Computed values

1. AlAs4In3 (space group #215), antisite indium on the aluminum sublattice, at the chemical potential limit most favorable to the defect: r2SCAN+rVV10 with HSE06 band edges formation energy with Fermi level at valence band top (charge 0) -0.04 eV
2. monoclinic As2Zn, vacant zinc site, Wyckoff 4e, fractional coordinates (0.08, 0.25, 0.39), defect formation energy minimized over allowed chemical potentials: r2SCAN with HSE06 band edges (remark: further charges may be stable) formation energy with Fermi level at valence band top (charge 0) 1.52 eV, formation energy with Fermi level at valence band top (charge -1) 1.68 eV, formation energy with Fermi level at valence band top (charge -2) 2.22 eV